According to r²SCAN+rVV10, BaSeS [Cccm, #66] has an electron mass (along b) of 0.15 m_e, an electron mass (along a) of 1.5 m_e and an electron mass (along c) of 3.2 m_e.
At the r²SCAN+U level, Li2MgMnF6 [R3] shows an electron mass (in the ab plane) of 0.61 m_e and an electron mass (along c) of 0.60 m_e.
According to r²SCAN+rVV10, BaLuCuSe3 [Cmcm] has an electron mass (along a) of 0.31 m_e, an electron mass (along b) of 0.80 m_e and an electron mass (along c) of 0.88 m_e.
According to r²SCAN, CsBH4 [P42/nmc, #137] has an electron mass (in the ab plane) of 0.64 m_e and an electron mass (along c) of 0.70 m_e.
At the r²SCAN+rVV10 level, Pu2OBr3 [C2/m, #12] shows an electron mass (along b) of 14 m_e and an electron mass (at 5° from a) of 46 m_e.
According to r²SCAN+U, RaY2CoO5 [Immm, #71] has an electron mass (along c) of 0.59 m_e, an electron mass (along a) of 0.83 m_e and an electron mass (along b) of 1.1 m_e.
According to r²SCAN+rVV10, FrPrSe4 [P4/nbm] has an electron mass (in the ab plane) of 0.35 m_e and an electron mass (along c) of 1.9 m_e.
At the r²SCAN level, Ho2O2(SO4) [C2/c, #15] shows an electron mass (along b) of 0.70 m_e, an electron mass (at 3° from c) of 0.94 m_e and an electron mass (at 3° from the normal to the bc plane) of 3.0 m_e.